Relaxed structures from a DFT study of N on Si's site at the C core of the basal 90° Shockley partial in SiC (P63mc)

They can include metastable forms and reference structures, such as a clean host or a free molecule. Learned potentials proposed many of the starting structures, and made any amorphous part.

The defect in the dipole's cell (C448NSi447, charge -1), relaxed in r2SCAN:
896
Lattice="19.5527 -20.1928 -1.5565 17.7566 20.1928 1.5522 0 0 12.3107" pbc="T T T"
C 5.548 -2.932 -0.05
C 17.581 -17.966 -0.015
Si 19.374 -17.343 -0.012
C 19.456 -15.449 -0.014
Si 15.941 -14.798 -0.012
Si 21.246 -14.823 -0.017
C 15.972 -12.908 -0.011
C 21.284 -12.919 -0.018
Si 14.208 -12.28 -0.01
Si 19.514 -12.288 -0.014
Si 24.855 -12.307 -0.027
C 14.206 -10.408 -0.009
C 19.52 -10.395 -0.012
C 24.866 -10.393 -0.018
Si 12.43 -9.8 -0.006
Si 17.742 -9.766 -0.01
Si 23.085 -9.754 -0.015
Si 28.435 -9.757 -0.02
C 12.413 -7.931 -0.006
C 17.717 -7.873 -0.008
C 23.075 -7.842 -0.01
C 28.445 -7.827 -0.011
Si 8.887 -7.368 -0.023
Si 14.167 -7.286 -0.006
Si 19.486 -7.24 -0.009
Si 24.858 -7.196 -0.01
Si 30.238 -7.203 -0.019
C 8.896 -5.524 -0.047
C 14.123 -5.409 -0.004
C 19.43 -5.35 -0.007
C 24.827 -5.283 -0.004
C 30.264 -5.286 -0.022
Si 10.644 -4.896 -0.011
Si 5.429 -4.815 -0.022
Si 15.864 -4.749 -0.005
Si 21.195 -4.706 -0.009
Si 32.087 -4.688 -0.012
Si 26.618 -4.617 0.03
C 10.652 -3.064 -0.001
C 15.75 -2.859 -0.005
C 21.077 -2.811 -0.011
C 32.169 -2.783 -0.016
Si 13.955 -2.257 -0.005
Si 3.83 -2.24 -0.007
Si 19.254 -2.198 -0.006
Si 24.637 -2.116 0.012
Si 30.379 -2.108 -0.029
C 13.768 -0.37 0.02
C 19.047 -0.313 -0.003
C 36.014 -0.304 -0.006
C 26.562 -2.683 0.091
C 4.065 -0.348 0.062
Si 5.947 0.24 0.091
Si 11.97 0.223 0.053
Si 27.168 0.534 0.372
Si 9.385 0.198 1.166
C 8.083 -3.031 1.345
Si 25.075 0.531 1.404
C 8.963 2.094 1.395
C 20.235 -17.981 1.528
C 22.121 -15.464 1.522
C 16.808 -15.434 1.526
Si 18.587 -14.809 1.524
Si 23.923 -14.848 1.511
C 13.327 -12.887 1.53
C 18.624 -12.912 1.525
C 23.954 -12.933 1.513
Si 16.858 -12.283 1.526
Si 22.18 -12.294 1.52
C 11.549 -10.418 1.533
C 16.859 -10.399 1.528
C 22.19 -10.391 1.524
C 27.542 -10.402 1.517
Si 9.773 -9.813 1.533
Si 15.083 -9.779 1.53
Si 20.408 -9.761 1.527
Si 25.762 -9.751 1.521
C 9.765 -7.95 1.526
C 15.06 -7.896 1.531
C 20.389 -7.86 1.53
C 25.763 -7.827 1.527
Si 11.528 -7.329 1.535
Si 16.82 -7.256 1.532
Si 22.165 -7.224 1.529
Si 27.551 -7.185 1.532
C 6.264 -5.46 1.522
C 11.506 -5.469 1.54
C 16.765 -5.371 1.534
C 22.114 -5.329 1.531
C 27.558 -5.265 1.546
Si 8.035 -4.879 1.464
Si 13.235 -4.788 1.535
Si 18.518 -4.725 1.533
Si 23.888 -4.675 1.533
Si 29.387 -4.655 1.532
C 2.921 -2.872 1.535
C 13.156 -2.898 1.544
C 18.398 -2.833 1.533
C 23.769 -2.781 1.536
C 29.457 -2.758 1.533
Si 6.389 -2.357 1.517
Si 11.383 -2.309 1.527
Si 16.59 -2.217 1.539
Si 21.929 -2.175 1.533
Si 33.126 -2.174 1.528
C 1.353 -0.318 1.546
C 21.686 -0.294 1.531
C 33.364 -0.282 1.5
Si 19.884 0.326 1.54
Si 35.166 0.335 1.523
Si 29.928 0.392 1.524
C 3.357 2.194 1.542
C 14.376 2.176 1.544
C 19.721 2.219 1.541
Si 5.19 2.796 1.527
Si 10.745 2.753 1.501
Si 16.146 2.819 1.543
Si 21.465 2.863 1.54
Si 31.86 2.891 1.544
C 5.25 4.7 1.524
C 10.686 4.661 1.522
C 16.066 4.712 1.54
C 21.395 4.747 1.546
C 31.922 4.776 1.544
Si 7.06 5.309 1.493
Si 12.466 5.315 1.534
Si 17.835 5.354 1.542
C 7.079 7.235 1.518
C 12.445 7.229 1.537
C 17.799 7.25 1.543
C 28.427 7.315 1.546
Si 10.655 7.856 1.532
Si 16.014 7.87 1.542
Si 21.342 7.885 1.547
C 10.661 9.777 1.538
C 16.011 9.766 1.543
C 21.331 9.762 1.546
C 26.644 9.765 1.547
Si 14.233 10.404 1.542
Si 19.562 10.396 1.545
Si 24.869 10.376 1.546
C 24.868 12.241 1.542
C 14.257 12.311 1.546
C 19.579 12.287 1.546
Si 16.047 12.931 1.547
Si 21.356 12.899 1.545
C 16.105 14.825 1.55
C 21.404 14.78 1.545
Si 27.661 -2.093 1.607
C 11.139 -0.423 1.578
C 16.38 -0.332 1.556
Si 3.163 0.3 1.558
Si 14.554 0.282 1.577
C 30.084 2.285 1.559
C 24.909 2.383 1.552
Si 26.662 2.987 1.603
C 26.665 4.841 1.576
Si 23.145 5.4 1.553
Si 28.426 5.452 1.55
C 23.119 7.277 1.551
Si 26.651 7.907 1.553
Si 17.903 15.45 1.551
C 18.016 17.346 1.557
Si 16.267 17.994 1.553
C 6.745 -0.522 1.744
C 28.156 -0.24 1.737
C 8.272 -0.525 2.464
Si 8.809 -2.35 2.922
C 8.876 -5.471 3.04
Si 24.678 -2.12 3.044
C 24.405 -0.238 3.001
C 30.822 -0.25 3.015
Si 22.548 0.358 3.049
Si 7.942 2.722 2.951
C 7.954 4.65 3.013
C 17.577 -17.966 3.063
Si 19.371 -17.342 3.065
C 19.454 -15.448 3.063
Si 15.951 -14.784 3.066
Si 21.245 -14.822 3.06
C 15.977 -12.899 3.067
C 21.283 -12.918 3.06
Si 14.209 -12.28 3.07
Si 19.513 -12.288 3.064
Si 24.856 -12.306 3.051
C 14.206 -10.407 3.07
C 19.519 -10.395 3.066
C 24.867 -10.393 3.059
Si 12.431 -9.798 3.07
Si 17.741 -9.767 3.068
Si 23.085 -9.754 3.063
Si 28.435 -9.756 3.06
C 12.416 -7.93 3.069
C 17.717 -7.874 3.07
C 23.075 -7.842 3.067
C 28.445 -7.826 3.071
Si 8.881 -7.335 3.058
Si 14.169 -7.284 3.069
Si 19.485 -7.241 3.069
Si 24.858 -7.197 3.067
Si 30.238 -7.203 3.074
C 14.126 -5.408 3.071
C 19.428 -5.351 3.072
C 24.83 -5.287 3.068
C 30.266 -5.286 3.083
Si 5.425 -4.815 3.075
Si 10.616 -4.828 3.06
Si 15.865 -4.746 3.075
Si 21.192 -4.707 3.07
Si 32.094 -4.696 3.074
Si 26.621 -4.619 3.075
C 5.523 -2.938 3.082
C 10.572 -2.936 3.064
C 15.757 -2.854 3.08
C 21.069 -2.815 3.071
C 32.188 -2.802 3.078
C 26.57 -2.687 3.078
Si 3.81 -2.247 3.082
Si 13.964 -2.247 3.089
Si 19.247 -2.2 3.075
Si 30.417 -2.112 3.07
C 13.687 -0.366 3.136
C 3.976 -0.349 3.103
C 19.035 -0.316 3.073
C 36.006 -0.303 3.072
Si 5.77 0.244 3.135
Si 0.51 0.319 3.088
Si 17.233 0.308 3.086
Si 32.567 0.359 3.051
C 6.069 2.136 3.052
C 11.656 2.123 3.076
C 17.066 2.202 3.079
C 22.351 2.245 3.081
C 32.712 2.253 3.076
C 27.527 2.373 3.149
Si 2.494 2.83 3.085
Si 13.445 2.781 3.084
Si 18.82 2.841 3.078
Si 24.068 2.926 3.102
Si 34.488 2.869 3.075
Si 29.277 2.995 3.094
C 13.376 4.682 3.076
C 18.739 4.729 3.08
C 24.029 4.797 3.103
C 29.301 4.846 3.084
Si 9.758 5.281 3.057
Si 15.154 5.334 3.08
Si 20.498 5.372 3.083
Si 25.782 5.44 3.11
Si 31.071 5.432 3.083
C 9.76 7.214 3.069
C 15.124 7.24 3.08
C 20.464 7.26 3.085
C 25.77 7.305 3.096
Si 7.979 7.868 3.061
Si 13.334 7.862 3.079
Si 18.684 7.878 3.082
Si 23.994 7.9 3.09
Si 29.31 7.913 3.086
C 13.335 9.771 3.081
C 18.676 9.765 3.083
C 23.985 9.765 3.086
Si 11.556 10.422 3.078
Si 16.903 10.4 3.082
Si 22.214 10.389 3.085
C 11.573 12.348 3.083
C 16.926 12.299 3.085
C 22.222 12.267 3.084
Si 18.709 12.919 3.086
Si 23.995 12.867 3.08
Si 13.372 12.953 3.083
C 18.767 14.809 3.088
C 13.419 14.854 3.085
Si 20.557 15.428 3.087
Si 15.232 15.468 3.088
C 15.338 17.366 3.09
Si 18.936 17.979 3.091
Si 11.805 0.222 3.178
Si 27.876 0.561 3.444
Si 8.331 0.226 4.285
Si 29.972 0.537 4.473
C 8.793 2.094 4.482
C 20.232 -17.978 4.602
C 22.121 -15.461 4.596
C 16.806 -15.436 4.604
Si 18.587 -14.811 4.604
Si 23.924 -14.843 4.588
C 13.322 -12.893 4.608
C 18.624 -12.913 4.603
C 23.954 -12.931 4.589
Si 16.858 -12.283 4.606
Si 22.18 -12.293 4.598
C 11.548 -10.416 4.607
C 16.859 -10.399 4.608
C 22.19 -10.391 4.602
C 27.54 -10.402 4.595
Si 9.772 -9.808 4.606
Si 15.083 -9.776 4.608
Si 20.409 -9.76 4.605
Si 25.762 -9.75 4.599
C 9.762 -7.942 4.598
C 15.06 -7.892 4.609
C 20.39 -7.858 4.607
C 25.761 -7.825 4.606
Si 11.525 -7.322 4.599
Si 16.819 -7.255 4.61
Si 22.168 -7.221 4.606
Si 27.546 -7.176 4.611
C 6.268 -5.46 4.61
C 11.501 -5.458 4.594
C 16.763 -5.37 4.614
C 22.121 -5.323 4.608
C 27.535 -5.241 4.624
Si 8.027 -4.852 4.588
Si 13.239 -4.796 4.612
Si 18.517 -4.726 4.612
Si 23.9 -4.668 4.606
Si 29.341 -4.603 4.608
C 8.075 -2.988 4.572
C 2.927 -2.867 4.634
C 13.166 -2.917 4.62
C 18.395 -2.834 4.617
C 23.803 -2.766 4.598
C 29.339 -2.63 4.605
Si 11.398 -2.356 4.636
Si 6.395 -2.284 4.634
Si 16.588 -2.218 4.624
Si 21.941 -2.173 4.603
Si 33.137 -2.175 4.608
C 1.36 -0.318 4.634
C 16.39 -0.332 4.626
C 21.686 -0.294 4.58
C 33.365 -0.283 4.605
Si 14.575 0.284 4.644
Si 19.883 0.326 4.602
Si 35.165 0.335 4.614
Si 25.115 0.385 4.6
C 3.37 2.19 4.626
C 14.395 2.179 4.618
C 19.716 2.219 4.616
C 24.956 2.282 4.633
C 30.142 2.387 4.622
Si 10.677 2.687 4.594
Si 5.209 2.792 4.615
Si 16.156 2.823 4.618
Si 21.458 2.863 4.617
Si 31.893 2.933 4.617
C 10.656 4.626 4.604
C 5.255 4.699 4.602
C 16.072 4.714 4.617
C 21.392 4.748 4.622
C 31.942 4.805 4.619
Si 7.064 5.307 4.576
Si 12.451 5.298 4.613
Si 17.838 5.356 4.619
Si 23.139 5.413 4.629
Si 28.426 5.442 4.633
C 7.08 7.235 4.595
C 12.438 7.221 4.615
C 17.801 7.252 4.621
C 23.115 7.287 4.628
C 28.425 7.31 4.626
Si 10.654 7.859 4.61
Si 16.016 7.872 4.619
Si 21.34 7.889 4.624
Si 26.651 7.91 4.631
C 10.661 9.779 4.615
C 16.011 9.768 4.62
C 21.33 9.765 4.624
C 26.644 9.769 4.624
Si 14.234 10.408 4.618
Si 19.561 10.397 4.623
Si 24.87 10.383 4.623
C 14.258 12.315 4.622
C 19.578 12.287 4.624
C 24.869 12.252 4.62
Si 16.049 12.933 4.624
Si 21.355 12.899 4.624
C 16.107 14.827 4.626
C 21.402 14.779 4.626
Si 17.908 15.452 4.628
C 18.027 17.349 4.633
Si 16.27 17.994 4.629
Si 27.379 -2.065 4.673
C 6.584 -0.387 4.686
Si 3.177 0.296 4.658
Si 26.668 2.968 4.677
C 26.662 4.828 4.651
C 11.02 -0.524 4.829
C 26.891 -0.234 4.798
C 9.487 -0.522 5.502
C 17.581 -17.966 6.139
Si 19.375 -17.343 6.143
C 19.457 -15.449 6.141
Si 15.941 -14.798 6.143
Si 21.248 -14.824 6.138
C 15.971 -12.908 6.144
C 21.285 -12.919 6.138
Si 14.207 -12.28 6.145
Si 19.514 -12.288 6.141
Si 24.856 -12.307 6.13
C 14.205 -10.407 6.145
C 19.52 -10.395 6.143
C 24.866 -10.392 6.137
Si 12.43 -9.798 6.144
Si 17.742 -9.766 6.145
Si 23.084 -9.753 6.141
Si 28.435 -9.756 6.136
C 12.412 -7.928 6.139
C 17.718 -7.873 6.147
C 23.075 -7.841 6.145
C 28.445 -7.826 6.144
Si 8.882 -7.346 6.138
Si 14.166 -7.284 6.149
Si 19.486 -7.24 6.147
Si 24.858 -7.196 6.145
Si 30.238 -7.203 6.137
C 8.886 -5.49 6.125
C 19.43 -5.35 6.149
C 30.265 -5.285 6.133
Si 21.195 -4.706 6.147
Si 32.087 -4.688 6.143
C 21.077 -2.811 6.145
C 32.169 -2.783 6.138
Si 8.989 -2.33 6.084
Si 30.379 -2.108 6.126
C 24.229 -0.262 6.103
C 36.014 -0.304 6.147
C 30.645 -0.218 6.079
Si 22.484 0.349 6.129
Si 32.501 0.369 6.124
C 11.696 2.126 6.131
Si 7.963 2.757 6.067
Si 13.463 2.795 6.147
C 7.957 4.673 6.109
Si 9.762 5.293 6.14
C 9.762 7.223 6.146
Si 7.979 7.868 6.141
C 14.12 -5.406 6.155
C 24.827 -5.283 6.151
Si 10.64 -4.882 6.151
Si 5.436 -4.804 6.155
Si 15.861 -4.748 6.155
Si 26.618 -4.617 6.185
C 10.649 -3.051 6.159
C 5.567 -2.924 6.191
C 15.744 -2.858 6.168
C 26.562 -2.683 6.247
Si 13.946 -2.256 6.179
Si 3.838 -2.239 6.188
Si 19.253 -2.198 6.151
Si 24.637 -2.116 6.167
C 13.763 -0.369 6.191
C 4.036 -0.346 6.21
C 19.047 -0.313 6.153
Si 11.964 0.228 6.237
Si 0.504 0.322 6.163
Si 17.23 0.31 6.166
C 6.101 2.165 6.169
C 17.064 2.203 6.161
C 22.343 2.244 6.152
C 27.514 2.35 6.228
C 32.7 2.254 6.154
Si 2.489 2.833 6.16
Si 18.82 2.84 6.158
Si 24.063 2.931 6.155
Si 29.268 2.943 6.176
Si 34.485 2.865 6.156
C 13.385 4.693 6.152
C 18.74 4.728 6.159
C 24.027 4.799 6.16
C 29.294 4.815 6.17
Si 15.159 5.34 6.154
Si 20.499 5.371 6.161
Si 25.781 5.438 6.183
Si 31.064 5.421 6.16
C 15.127 7.243 6.156
C 20.464 7.26 6.163
C 25.769 7.303 6.17
Si 13.338 7.866 6.152
Si 18.684 7.878 6.161
Si 23.994 7.9 6.166
Si 29.309 7.915 6.162
C 13.338 9.772 6.155
C 18.676 9.766 6.162
C 23.986 9.767 6.162
Si 11.558 10.419 6.155
Si 16.903 10.401 6.16
Si 22.215 10.391 6.162
C 11.579 12.337 6.161
C 16.926 12.3 6.163
C 22.223 12.269 6.163
Si 18.709 12.921 6.164
Si 23.997 12.869 6.161
Si 13.375 12.951 6.163
C 18.768 14.81 6.167
C 13.425 14.85 6.167
Si 20.56 15.432 6.171
Si 15.235 15.467 6.166
C 15.345 17.364 6.168
Si 18.94 17.979 6.18
Si 5.883 0.268 6.271
Si 27.168 0.534 6.527
Si 9.359 0.28 7.323
C 9.015 2.194 7.509
Si 25.075 0.531 7.559
Si 10.767 2.798 7.647
C 20.233 -17.98 7.685
C 22.122 -15.464 7.678
C 16.808 -15.434 7.681
Si 18.588 -14.81 7.679
Si 23.925 -14.848 7.668
C 13.328 -12.889 7.685
C 18.624 -12.913 7.68
C 23.955 -12.933 7.67
Si 16.858 -12.284 7.681
Si 22.181 -12.294 7.676
C 11.551 -10.421 7.685
C 16.86 -10.4 7.683
C 22.191 -10.391 7.68
C 27.541 -10.401 7.674
Si 9.774 -9.821 7.682
Si 15.084 -9.78 7.685
Si 20.408 -9.761 7.682
Si 25.762 -9.751 7.677
C 9.767 -7.963 7.672
C 15.06 -7.897 7.685
C 20.389 -7.861 7.685
C 25.763 -7.827 7.683
Si 11.529 -7.344 7.684
Si 16.82 -7.257 7.687
Si 22.165 -7.224 7.684
Si 27.551 -7.185 7.688
C 6.279 -5.451 7.69
C 11.508 -5.492 7.686
C 16.765 -5.372 7.69
C 22.115 -5.329 7.687
C 27.558 -5.265 7.701
Si 8.059 -4.863 7.679
Si 13.223 -4.792 7.696
Si 18.518 -4.726 7.689
Si 23.889 -4.675 7.688
Si 29.387 -4.655 7.687
C 2.904 -2.87 7.701
C 13.102 -2.901 7.728
C 18.399 -2.833 7.691
C 23.77 -2.781 7.691
C 29.457 -2.758 7.688
Si 11.304 -2.31 7.726
Si 16.591 -2.216 7.7
Si 21.931 -2.175 7.688
Si 33.125 -2.174 7.682
C 1.342 -0.317 7.702
C 16.381 -0.331 7.714
C 21.687 -0.293 7.686
C 33.364 -0.282 7.655
Si 3.151 0.303 7.717
Si 14.555 0.286 7.74
Si 19.886 0.327 7.695
Si 35.167 0.335 7.678
Si 29.928 0.392 7.679
C 3.352 2.195 7.697
C 14.38 2.18 7.701
C 19.721 2.22 7.697
C 30.084 2.285 7.714
C 24.909 2.383 7.707
Si 5.183 2.807 7.691
Si 16.148 2.822 7.699
Si 21.465 2.863 7.695
Si 31.86 2.891 7.698
C 5.249 4.71 7.68
C 10.707 4.696 7.681
C 16.068 4.714 7.696
C 21.395 4.747 7.701
C 26.665 4.841 7.73
C 31.922 4.776 7.698
Si 7.063 5.311 7.659
Si 12.476 5.333 7.692
Si 17.836 5.355 7.697
Si 23.145 5.4 7.708
Si 28.426 5.453 7.705
C 7.079 7.239 7.676
C 12.453 7.242 7.692
C 17.8 7.251 7.699
C 23.119 7.278 7.705
C 28.426 7.316 7.7
Si 10.658 7.86 7.689
Si 16.015 7.872 7.697
Si 21.343 7.886 7.702
Si 26.65 7.909 7.706
C 10.661 9.78 7.694
C 16.011 9.767 7.699
C 21.332 9.764 7.701
C 26.643 9.768 7.698
Si 14.233 10.406 7.697
Si 19.563 10.398 7.701
Si 24.869 10.381 7.701
C 24.869 12.249 7.699
C 14.258 12.313 7.701
C 19.581 12.289 7.703
Si 16.048 12.932 7.702
Si 21.359 12.903 7.703
C 16.106 14.825 7.705
C 21.409 14.785 7.708
Si 17.905 15.451 7.706
C 18.018 17.346 7.71
Si 16.268 17.994 7.706
C 8.21 -2.973 7.848
Si 6.453 -2.307 7.766
Si 27.662 -2.093 7.762
C 11.095 -0.419 7.757
Si 26.662 2.987 7.758
C 6.664 -0.452 7.868
C 28.157 -0.241 7.892
C 8.054 -0.131 8.477
Si 7.948 2.666 9.093
C 17.576 -17.965 9.219
Si 19.37 -17.342 9.221
C 19.454 -15.448 9.219
Si 15.952 -14.785 9.221
Si 21.245 -14.823 9.216
C 15.979 -12.901 9.222
C 21.283 -12.919 9.215
Si 14.21 -12.283 9.225
Si 19.513 -12.288 9.219
Si 24.859 -12.31 9.207
C 14.208 -10.411 9.225
C 19.52 -10.395 9.221
C 24.868 -10.394 9.215
Si 12.432 -9.806 9.224
Si 17.741 -9.768 9.223
Si 23.085 -9.755 9.218
Si 28.435 -9.756 9.216
C 12.417 -7.94 9.221
C 17.717 -7.875 9.225
C 23.075 -7.842 9.222
C 28.445 -7.826 9.227
Si 8.887 -7.38 9.212
Si 14.169 -7.29 9.223
Si 19.485 -7.241 9.225
Si 24.859 -7.197 9.222
Si 30.238 -7.203 9.229
C 8.893 -5.545 9.197
C 14.126 -5.414 9.224
C 19.429 -5.352 9.227
C 24.83 -5.287 9.224
C 30.266 -5.286 9.239
Si 10.62 -4.897 9.219
Si 5.422 -4.811 9.229
Si 15.862 -4.747 9.229
Si 21.193 -4.708 9.226
Si 32.094 -4.696 9.229
Si 26.621 -4.619 9.23
C 10.389 -3.018 9.227
C 5.499 -2.938 9.239
C 15.748 -2.854 9.234
C 21.071 -2.816 9.226
C 32.188 -2.801 9.233
N 8.922 -2.678 9.196
C 26.57 -2.687 9.233
Si 3.796 -2.24 9.242
Si 13.949 -2.246 9.243
Si 19.251 -2.199 9.23
Si 24.678 -2.12 9.199
Si 30.417 -2.112 9.225
C 19.038 -0.316 9.228
C 36.004 -0.302 9.229
C 24.406 -0.238 9.157
C 30.822 -0.25 9.17
Si 0.508 0.32 9.246
Si 17.237 0.311 9.24
Si 22.548 0.358 9.205
Si 32.567 0.359 9.207
C 11.66 2.133 9.227
C 6.053 2.159 9.213
C 17.067 2.205 9.236
C 22.351 2.245 9.237
C 32.712 2.253 9.231
Si 2.493 2.83 9.241
Si 13.445 2.786 9.239
Si 18.82 2.843 9.234
Si 34.488 2.868 9.23
Si 29.278 2.994 9.249
C 7.959 4.639 9.169
C 13.381 4.688 9.232
C 18.74 4.73 9.236
C 29.301 4.846 9.239
Si 9.757 5.284 9.212
Si 15.157 5.337 9.236
Si 20.499 5.372 9.238
Si 31.072 5.431 9.237
C 9.761 7.219 9.225
C 15.126 7.242 9.236
C 20.464 7.261 9.239
C 25.77 7.304 9.249
Si 7.98 7.868 9.219
Si 13.337 7.867 9.235
Si 18.684 7.878 9.238
Si 23.994 7.898 9.243
Si 29.312 7.91 9.24
C 13.336 9.774 9.237
C 18.676 9.766 9.238
C 23.985 9.762 9.238
Si 11.556 10.423 9.234
Si 16.903 10.401 9.238
Si 22.216 10.391 9.24
C 11.573 12.348 9.239
C 16.926 12.299 9.24
C 22.226 12.271 9.241
Si 18.708 12.92 9.242
Si 24.002 12.871 9.24
Si 13.372 12.953 9.239
C 18.765 14.809 9.245
C 13.418 14.854 9.24
Si 20.553 15.431 9.246
Si 15.231 15.468 9.243
C 15.337 17.366 9.243
Si 18.926 17.981 9.25
C 13.68 -0.364 9.292
C 3.951 -0.348 9.265
Si 11.788 0.226 9.335
Si 5.739 0.271 9.28
C 27.527 2.373 9.305
Si 24.068 2.926 9.257
C 24.029 4.797 9.257
Si 25.782 5.439 9.264
Si 27.876 0.561 9.599
Si 8.313 0.172 10.308
C 8.179 -3.049 10.486
Si 29.972 0.537 10.628
C 8.813 2.075 10.637
Si 23.924 -14.846 10.743
C 23.954 -12.932 10.746
Si 8.041 -4.909 10.712
Si 6.45 -2.293 10.706
C 21.687 -0.294 10.735
Si 10.666 2.687 10.738
Si 7.072 5.292 10.725
C 20.231 -17.978 10.76
Si 22.041 -17.359 10.76
C 22.121 -15.461 10.753
C 16.806 -15.437 10.76
Si 18.586 -14.811 10.759
C 13.325 -12.896 10.764
C 18.624 -12.914 10.759
Si 16.858 -12.283 10.762
Si 22.18 -12.294 10.753
C 11.553 -10.423 10.765
C 16.859 -10.4 10.763
C 22.191 -10.391 10.757
C 27.541 -10.404 10.751
Si 9.775 -9.826 10.763
Si 15.083 -9.779 10.763
Si 20.409 -9.76 10.76
Si 25.762 -9.751 10.754
C 9.769 -7.97 10.754
C 15.059 -7.895 10.764
C 20.39 -7.859 10.763
C 25.762 -7.826 10.761
Si 11.529 -7.346 10.759
Si 16.819 -7.257 10.764
Si 22.168 -7.222 10.762
Si 27.546 -7.176 10.766
C 6.268 -5.476 10.756
C 11.511 -5.491 10.756
C 16.764 -5.372 10.766
C 22.121 -5.324 10.764
C 27.535 -5.241 10.78
Si 13.236 -4.808 10.762
Si 18.517 -4.726 10.766
Si 23.9 -4.668 10.761
Si 29.342 -4.603 10.764
C 2.901 -2.868 10.779
C 13.135 -2.929 10.753
C 18.398 -2.834 10.768
C 23.804 -2.766 10.754
C 29.339 -2.63 10.76
Si 11.354 -2.374 10.763
Si 16.593 -2.217 10.771
Si 21.942 -2.173 10.758
Si 33.135 -2.175 10.764
Si 27.379 -2.065 10.829
C 6.584 -0.411 10.807
C 1.358 -0.317 10.797
C 16.394 -0.331 10.777
C 33.364 -0.283 10.762
Si 3.179 0.299 10.819
Si 14.579 0.287 10.79
Si 19.884 0.327 10.757
Si 35.164 0.336 10.771
Si 25.115 0.385 10.755
C 3.366 2.191 10.785
C 14.394 2.181 10.773
C 19.717 2.219 10.771
C 24.956 2.282 10.788
C 30.142 2.387 10.777
Si 5.205 2.792 10.768
Si 16.155 2.824 10.774
Si 21.458 2.863 10.773
Si 31.893 2.933 10.773
Si 26.668 2.968 10.832
C 10.659 4.629 10.756
C 5.257 4.698 10.764
C 16.072 4.715 10.774
C 21.392 4.748 10.777
C 26.662 4.828 10.806
C 31.942 4.804 10.774
Si 12.45 5.299 10.765
Si 17.839 5.356 10.775
Si 23.139 5.412 10.784
Si 28.426 5.441 10.788
C 7.082 7.228 10.752
C 12.439 7.222 10.769
C 17.801 7.252 10.776
C 23.115 7.286 10.782
C 28.427 7.307 10.781
Si 10.654 7.858 10.764
Si 16.016 7.871 10.775
Si 21.34 7.888 10.779
Si 26.652 7.905 10.785
C 10.661 9.779 10.771
C 16.011 9.767 10.776
C 21.33 9.764 10.778
C 26.645 9.762 10.777
Si 14.234 10.408 10.775
Si 19.561 10.397 10.778
Si 24.868 10.372 10.777
C 24.868 12.235 10.775
C 14.257 12.315 10.778
C 19.578 12.286 10.78
Si 16.047 12.932 10.779
Si 21.355 12.899 10.78
C 16.104 14.826 10.781
C 21.4 14.779 10.782
Si 17.902 15.452 10.783
C 18.014 17.35 10.788
Si 16.263 17.995 10.785
C 11.001 -0.538 10.971
C 26.892 -0.234 10.954
C 9.457 -0.553 11.612
Si 8.986 -2.384 12.071
C 30.645 -0.218 12.235
Si 7.965 2.715 12.21
C 24.229 -0.262 12.259
Si 0.503 0.322 12.321
Si 17.23 0.31 12.319
Si 22.484 0.349 12.285
Si 32.5 0.369 12.28
C 6.104 2.141 12.318
C 11.683 2.119 12.283
C 17.064 2.203 12.316
C 22.343 2.244 12.307
C 32.7 2.254 12.31
Si 13.455 2.792 12.301
Si 18.82 2.839 12.313
Si 24.063 2.93 12.311
Si 29.268 2.942 12.332
Si 34.484 2.865 12.312
C 7.96 4.647 12.267
C 13.38 4.689 12.306
C 18.74 4.727 12.315
C 24.027 4.798 12.316
C 29.294 4.814 12.325
Si 9.759 5.282 12.288
Si 15.157 5.338 12.31
Si 20.499 5.371 12.317
Si 25.782 5.437 12.339
Si 31.065 5.419 12.316
C 9.761 7.216 12.302
C 15.125 7.241 12.312
C 20.464 7.26 12.318
C 25.77 7.302 12.327
Si 7.979 7.865 12.294
Si 13.335 7.861 12.308
Si 18.684 7.878 12.316
Si 23.994 7.896 12.322
Si 29.312 7.911 12.318
C 13.337 9.769 12.312
C 18.676 9.765 12.317
C 23.984 9.76 12.318
Si 11.558 10.417 12.311
Si 16.902 10.4 12.316
Si 22.213 10.386 12.317
C 11.579 12.336 12.316
C 16.925 12.299 12.318
C 22.221 12.263 12.317
Si 18.707 12.919 12.318
Si 23.996 12.855 12.313
Si 13.374 12.95 12.319
C 13.424 14.85 12.322
C 18.763 14.809 12.321
Si 20.551 15.431 12.322
Si 15.233 15.467 12.322
C 15.343 17.364 12.325
Si 18.925 17.981 12.332
C 27.514 2.35 12.384
